Computed values

According to LAK on r2SCAN geometries, an H atom (neighbours Ga at 1.63 Å (which has 3 O), In at 1.89 Å (4 O); nearest O at 2.72 and 2.76 Å) at an O vacancy holding one H (charge 0; as H on metal; the missing O was bonded to 2 In and 1 Ga; nearest metals Ga at 1.7 Å, In at 1.9 Å, Ga at 3.3 Å, In at 3.4 Å and Zn at 3.7 Å) in low-density amorphous InGaZnO$_{4}$ (4.75 g/cm³) (remark: not checked against measurements; a learned potential made the glass; this form is never the stable one in HSE06) has an isotropic hyperfine coupling a$_{iso}$(¹H) of 8 MHz, a principal ¹H hyperfine coupling constant of least magnitude of 7.0 MHz, an intermediate-magnitude principal value of the ¹H hyperfine tensor of 7.6 MHz and a largest-magnitude principal value of the ¹H hyperfine tensor of 9.4 MHz.